{"formula": "amorphous gallium zinc oxide with an atomic Ga:Zn ratio of 1:1", "case": "O atom (bonded to 2 Ga and 1 Zn; 3.85 Å from the defect) at interstitial H (charge +1; as a hydroxyl; nearest metals Ga at 2.4 Å, Ga at 2.5 Å, Ga at 2.5 Å, Zn at 2.6 Å and Zn at 2.7 Å)", "xc": "LAK on r²SCAN geometries", "remark": "such values missed their lab check; a learned potential made the glass", "¹⁷O quadrupole coupling C_Q (eQV_zz/h) [MHz]": 5.57}